{"compound": "clean monoclinic ZrO2(-111)", "system": "ordered monolayer of the amine C12H27N (R-NH2 → RNH2*, R = dodecyl), areal density 4.51 nm⁻², 2-molecule supercell", "method": "rev-vdW-DF2", "remark": "not checked against measurements", "ΔE_rxn per molecule (vs uncoated surface + gas, negative if favourable) [eV]": -1.87, "reaction energy per unit area relative to the uncoated surface and gas-phase molecules (negative = favorable) [eV/nm²]": -8.5}
{"compound": "the second intermediate in the aqueous cleavage of the Si-Si bond of SiH(SiH3)2-SiH3 (a cluster model of silicon) by water (helped by F⁻)", "system": "3 further explicit waters, etchant at 1 mol/L, associative path; at this point: with the bond broken and a new group on the center", "method": "B3LYP-D4/C-PCM", "silicon–silicon separation along the bond to the leaving group [Å]": 4.072, "Si–O bond distance (new bond) [Å]": 1.674, "∠(new ligand–central atom–leaving group) [degrees]": 47}
{"compound": "an isolated pair of neutral Zr and Xe atoms", "system": "lowest electronic state found", "method": "scalar-relativistic r2SCAN", "energy of the highest occupied orbital at an internuclear distance of 0.8 Å [eV]": -3.52, "energy of the highest occupied orbital at an internuclear distance of 0.9 Å [eV]": -3.50, "energy of the highest occupied orbital at an internuclear distance of 1 Å [eV]": -3.30, "energy of the highest occupied orbital at an internuclear distance of 1.1 Å [eV]": -3.40, "energy of the highest occupied orbital at an internuclear distance of 1.2 Å [eV]": -3.70, "energy of the highest occupied orbital at an internuclear distance of 1.3 Å [eV]": -3.57}
{"compound": "gaseous RhHI2", "method": "r2SCAN-D4//PBE0-D3(BJ)", "remark": "a ground state's spin is unsure", "ET − ES [kJ mol⁻¹]": -5.6}
{"compound": "[Ag(C3H4N2)(H2O)3]⁺ dissolved in water", "system": "roughly tetrahedral, singlet, ligand bound by 1 ring N, protonated at ring N; ligand, in any protonation state: pyrazole", "method": "B3LYP-D4/C-PCM with no outer waters", "bond distance d(O–H) for the H with the most positive atomic charge [Å]": 0.970, "zero-point energy correction [kJ mol⁻¹]": 374.1, "coordination number of the Ag center": 4}
{"compound": "Al(C2H5)3 adsorbed on Al-terminated theta-CuAl2(001)", "method": "rev-vdW-DF2", "remark": "this method missed its lab check", "adsorbate binding energy (negative = attractive) [eV]": -1.23, "ΔEf (vs. Al(s), CH4(g), H2(g)) [eV]": 3.18}
{"compound": "free-standing Hf0.5Zr0.5O2 slab (parent phase: monoclinic P21/c, orientation: (-111), cation layers: 5)", "system": "1 additional O incorporated as peroxide at each surface, cell area 44 Å², Hf and Zr on alternating atomic planes", "method": "r2SCAN+rVV10", "remark": "not checked against measurements; the k-mesh can miss a band edge", "electron affinity χ referenced to the bulk CBM on the side with the higher vacuum level [eV]": 3.16, "EA (bulk band edge, lower-vacuum-level surface) [eV]": 3.13}
{"compound": "rocksalt MgO", "system": "titanium on the magnesium site (Ti(Mg)), charge +2, atom: Mg with 6 O at 2.05 to 2.15 Å, 3.0 Å from the defect", "method": "PBEsol ΔSCF on r2SCAN geometries", "remark": "such values missed their lab check, which had only other elements; the frozen core may make Mg's shifts 10 to 20% too large", "Mg 2p core-level shift (CLS) referenced to the ideal bulk crystal [eV]": 0.81}
{"compound": "In-Ga-Zn oxide (amorphous, 1:3:2 metal atomic ratio)", "system": "O atom (bonded to 2 Ga and 1 Zn; 3.04 Å from the defect) at an O vacancy holding two H (charge 0; as two H on metals; the missing O was bonded to 2 Ga and 1 Zn; nearest metals Ga at 1.7 Å, Zn at 2.0 Å, Ga at 2.0 Å, Ga at 3.1 Å and In at 3.4 Å)", "method": "LAK on r2SCAN geometries", "remark": "such values missed their lab check; a learned potential made the glass", "¹⁷O QCC (C_Q) [MHz]": 5.28}
{"compound": "In-Ga-Zn oxide (amorphous, 4:1:1 metal atomic ratio)", "system": "Ga atom (bonded to 4 O; 3.72 Å from the defect) at an O vacancy (charge +2; the missing O was bonded to 3 In and 1 Zn; nearest metals In at 2.4 Å, In at 2.4 Å, In at 2.5 Å, Zn at 2.5 Å and Zn at 3.2 Å)", "method": "r²SCAN", "remark": "not checked against measurements; a learned potential made the glass; without the cell's charged background, about 0.2 eV higher per unit of positive charge; with the core hole its sign may differ", "initial-state Ga 1s core-level shift (CLS) from the mean Ga binding energy in the defect-free film [eV]": 0.10, "initial-state Ga 1s core-level binding energy shift relative to the same atom in the defect-free structure [eV]": -0.11}
{"compound": "loss of one H atom from adsorbed CH3N(CH)CH2 to the Al/Rh-terminated RhAl(110) surface, leaving CH3N(CH)CH* and H*", "method": "rev-vdW-DF2", "remark": "not checked against measurements", "reaction energy with each species adsorbed separately [eV]": 0.26}
{"compound": "monoclinic InGaZnO4", "space_group": "P2/m", "system": "interstitial hydrogen atom paired with a vacancy on the oxygen sublattice (H(i)–V(O)), cation-ordered structure, O site coordinated by 3 In + 1 Zn, average distance 2.12 Å, total magnetic moment 1 μB for q = +2 and 0 μB for q = +1, metastable configuration for q = +1", "method": "r²SCAN", "remark": "one charge is never the lowest (negative U); the pair isn't bound at some charges; this method missed its lab check", "(+1/+2) double donor level above the valence band [eV]": 1.26, "(+1/+2) double donor level below the conduction band [eV]": 0.53}
{"compound": "TiN(100) (clean surface)", "system": "reaction [C6H5S]* + Ru(tmm)(CO)3 → [C6H5S]Ru(tmm)(CO)2* + CO (Ru(tmm)(CO)3 = tricarbonyl(trimethylenemethane)ruthenium) at a full inhibitor layer of benzenethiol (bound by PhSH → C6H5S* + ½ H2; 2.8 per nm²), 1.78 nm² periodic slab model", "method": "optB88-vdW//r2SCAN+rVV10", "remark": "not checked against measurements; the separated products may be too high", "reaction energy to the fully separated products, referenced to the separated reactants [eV]": 0.61}
{"compound": "4H-SiC", "system": "interstitial cobalt atom (Co(i)), spin state with total moment 2 μB for defect charge +1 and 1 μB for defect charge 0, metastable form of the defect at charge +1", "method": "HISS", "remark": "one charge is never the lowest (negative U); such values missed their lab check", "vertical photoluminescence energy for electron capture at charge +1 [eV]": 1.24, "vertical photoionization energy for electron emission from charge state 0 [eV]": 2.23, "classical (Franck-Condon) emission energy for radiative hole capture at charge 0 [eV]": 1.45, "vertical optical ionization energy, hole to the valence band, initial charge state +1 [eV]": 2.45}
{"compound": "bare Ru(0001) surface", "system": "reaction [C2F3O2]* + Ru(tmm)(CO)3 → [C2F3O2]Ru(tmm)(CO)2* + CO (Ru(tmm)(CO)3 = tricarbonyl(trimethylenemethane)ruthenium) at a full inhibitor layer of CF3COOH (bound by CF3COOH → C2O2F3* + ½ H2; 6.3 per nm²), less one molecule per cell,, in-plane cell area 1.57 nm², pressure of the gas 10 Pa", "method": "transition-state theory on r2SCAN+rVV10", "remark": "not checked against measurements; a higher saddle may lie on the way; an unconfirmed saddle; with estimated vibrations", "base-10 logarithm of the Arrhenius A factor for reaction from the adsorbed precursor state in s⁻¹ at 250 °C": 12.5, "log10[k(250 °C)/s⁻¹] for the adsorbed precursor state reacting": -13.0}
{"compound": "single zinc atom on free-standing graphene with a triple vacancy", "system": "relaxed adsorption geometry", "method": "r2SCAN+rVV10", "Bader partial charge of zinc [e]": 0.94, "atomic moment of zinc by Hirshfeld analysis [μ_B]": 0.23, "total spin magnetic moment [μ_B]": 2, "d_min(Zn–C) [Å]": 1.88}
{"compound": "perfect crystal of fcc Cu", "system": "pulled normal to (111) at 0 K with the lateral lattice held and no shear, in its smallest cell, which allows no slip", "method": "GGA-PBEsol", "remark": "not checked against measurements", "ideal tensile strength (maximum normal stress) [GPa]": 25.9}
{"compound": "gas-phase dissociative ionization e⁻ + GaMe3(NH3) → GaMe3 + NH3⁺ + 2 e⁻", "method": "B2GP-PLYP-D3(BJ)//ωB97X-D3(BJ)", "remark": "not checked against measurements", "thermochemical threshold Eth(0 K) [eV]": 10.73}
{"compound": "interstitial H in the subsurface of Si-terminated NiSi2(111)", "system": "5 H adatoms per cell (9.8 nm⁻²), the most weakly bound one moved to its preferred site between 2.58 and 5.16 Å deep while the rest remain adsorbed", "method": "rev-vdW-DF2", "maximum host-atom displacement induced by all H atoms in the cell [Å]": 0.34, "lattice distortion energy of the host per cell, induced by all H atoms together [eV]": 0.95}
{"compound": "single Bi atom on freestanding monolayer h-BN with one N vacancy", "system": "adatom arriving from the upper side, at its relaxed position", "method": "r2SCAN+rVV10", "remark": "this method missed its lab check", "atom height above the monolayer mid-plane [Å]": 1.98}
{"compound": "In-Ga-Zn oxide (amorphous, 1:4:1 metal atomic ratio)", "system": "Zn atom (neighbours O at 1.89, 1.89, 2.15 and 2.32 Å; nearest metal Ga at 2.79 Å; 4.29 Å from the defect) at an O vacancy (charge +1; the missing O was bonded to 1 In and 2 Ga; nearest metals Ga at 1.7 Å, Ga at 2.2 Å, In at 2.5 Å, Ga at 3.1 Å and Ga at 3.4 Å)", "method": "HSE06 on r2SCAN geometries", "remark": "not checked against measurements; a learned potential made the glass; the isotropic part lacks core polarization; this form is never the stable one in HSE06", "isotropic ⁶⁷Zn hyperfine coupling constant [MHz]": 14.7, "zinc-67 principal hyperfine parameter A of smallest magnitude [MHz]": 14.1, "⁶⁷Zn hyperfine coupling Ayy (intermediate-magnitude principal value) [MHz]": 14.6, "principal ⁶⁷Zn HFCC (largest in magnitude) [MHz]": 15.3}
{"compound": "triclinic Hf3Ni7", "space_group": "P-1", "system": "r2SCAN-relaxed structure, a < b < c", "method": "r2SCAN+SOC + Boltzmann transport with a constant mean free path", "remark": "the same calculation in r2SCAN missed its lab check", "ordinary Hall coefficient R0 in the weak-field limit at 295 K, averaged over directions (negative for electron-like carriers) [×10⁻¹⁰ m³/C]": 1.68}
{"compound": "interstitial O in a non-crystalline In-Ga-Zn mixed oxide (In:Ga:Zn = 2:1:1 by moles of metal)", "system": "site-averaged", "method": "HSE06 (relaxed in HSE06)", "remark": "a learned potential made the glass; not checked against measurements, and a related check on crystals missed; the RPA puts such levels lower in energy", "(-2/0) transition level below the conduction band [eV]": 0.88}
{"compound": "amorphous In-Ga mixed oxide with a molar In-to-Ga ratio of 1:1", "system": "Ga atom (bonded to 4 O at 1.81 to 1.88 Å), defect-free, melt-quenched sample 1", "method": "HSE06 on r2SCAN geometries", "remark": "such values missed their lab check; a learned potential made the glass", "C_Q(⁷¹Ga) [MHz]": 15.1}
{"compound": "the aqueous oxidation of the Si-B bond of SiH2(OH)-BH3⁻ (a cluster model of boron-doped silicon) by peracetic acid", "system": "3 further explicit waters, etchant at 1 mol/L, one-step oxidation", "method": "ωB97M-V/SMD//B3LYP-D4", "remark": "this method missed its lab check; the change with temperature is unreliable", "Gibbs free energy of activation ΔG‡ at 80 °C for the greatest climb from the reactants or any previously reached minimum [kJ mol⁻¹]": 116.9, "log10 of the reaction rate per bond in 1/s from the Eyring equation at 80 °C with 1 M etchant": -4.4}
{"compound": "SiO2 (amorphous, OH surface density 4.1/nm²)", "system": "etch step (*O)Si(OH)3 + HF(g) → *OH + SiF(OH)3(g) (HF breaking the last Si-O back bond; once the site has reacted with 2 H2O), surface Si with pre-reaction bonds to O of 1.61, 1.61, 1.63 and 1.65 Å, of which the 1.63 Å one breaks, lateral cell area 1.45 nm²", "method": "transition-state theory on rev-vdW-DF2//r2SCAN+rVV10", "remark": "r2SCAN+rVV10 missed its lab check on barriers; one patch of a glass that a learned potential made; one site of one small amorphous model; the surface is metastable, as it has a lower form", "log₁₀ of the barrier-crossing rate (s⁻¹ per free site) from the gas phase at 250 °C and 1 Torr": -6.3, "log₁₀ of the barrier-crossing rate (s⁻¹ per free site) from the gas phase at 600 °C and 1 Torr": -2.9, "log10 of the forward rate constant (s⁻¹) at 25 °C, starting from the adsorbed reactant": -13.4, "log10 of the forward rate constant (s⁻¹) at 250 °C, starting from the adsorbed reactant": -2.6, "log10 of the forward rate constant (s⁻¹) at 600 °C, starting from the adsorbed reactant": 3.1}
{"compound": "amorphous TiO2 with 4.1 OH per 100 Å² of surface", "system": "reaction O-H* + Ru(C6H6)(chd) → O-Ru(chd)(C6H6·H)* (Ru(C6H6)(chd) = (benzene)(1,3-cyclohexadiene)ruthenium), in-plane cell area 1.46 nm², pressure of the gas 10 Pa", "method": "transition-state theory on HSE06-D3(BJ)//r2SCAN+rVV10", "remark": "r2SCAN+rVV10 missed its lab check on sticking probabilities; a lower path may exist; one patch of a glass that a learned potential made; with estimated vibrations", "log10[k(250 °C)/s⁻¹] for the adsorbed precursor state reacting": -1.7}
{"compound": "binding of the C2H3O2⁻ anion to [Pd(H2O)4]²⁺ yielding [Pd(C2H3O2)(H2O)3]⁺ + H2O in water", "system": "ligand, in any protonation state: acetate", "method": "ωB97M-V/C-PCM//B3LYP-D4 with no outer waters", "remark": "the same calculation in ωB97M-V/SMD missed its lab check", "lg K for complex formation at 25 °C": 22.9}
{"compound": "adsorbed MoCl2 on Mo(111)", "method": "optB88-vdW//rev-vdW-DF2", "remark": "the same calculation in rev-vdW-DF2 missed its lab check; some starts fell apart, so it may be short-lived", "ΔEf (vs. Mo(s), HCl(g), H2(g)) [eV]": -4.28}
{"compound": "HfO2 (Pbcn, No. 60) with Si substituting on 6.25% of the cation sites plus uncompensated vacancies on 1.56% of the O sublattice", "system": "σ = 0, single SQS configuration, Hf30Si2O63", "method": "GGA-PBEsol", "remark": "not checked against measurements", "shortest axis of the pseudocubic unit cell [Å]": 4.916, "middle pseudocubic lattice parameter [Å]": 5.102, "largest of the three pseudocubic cell lengths [Å]": 5.547}
{"compound": "amorphous SiO2 on amorphous InGaZnO4 (model 2)", "system": "O atom (bonded to 1 Ga at 1.89 Å, 1 Zn at 2.19 Å and 2 In at 2.22 to 2.25 Å; 6.9 Å into the amorphous InGaZnO4 from the interface) in a stack", "method": "PBEsol ΔSCF on HSE06 geometries", "remark": "atoms' shifts narrowly missed their lab check; one small model of the interface", "oxygen 1s binding energy minus its average over the interior of the amorphous InGaZnO4 layer [eV]": -0.16, "initial-state contribution to the O 1s core-level shift relative to the mean line inside the amorphous InGaZnO4 [eV]": 0.00, "final-state part of the O 1s CLS (vs. a-InGaZnO4 interior mean) [eV]": -0.16}
{"compound": "Si(001)-(2×1):Cl surface with SB steps of the rebonded type, bare only at the reaction site", "system": "reaction H* + H* → H2(g) (recombinative desorption) at two neighbouring rebonded atoms at a step's foot (Si-H and Si-H), 4.73 nm² simulation cell", "method": "transition-state theory on HSE06-D3(BJ)//r2SCAN+rVV10", "remark": "r2SCAN+rVV10 missed its lab check on barriers", "log10 of the rate coefficient for crossing the barrier, in s⁻¹, at 400 °C": -2.9, "log10 of the rate coefficient for crossing the barrier, in s⁻¹, at 600 °C": 1.1, "log10 of the rate coefficient for crossing the barrier, in s⁻¹, at 800 °C": 3.5, "log10 of the rate coefficient for crossing the barrier, in s⁻¹, at 1000 °C": 5.3}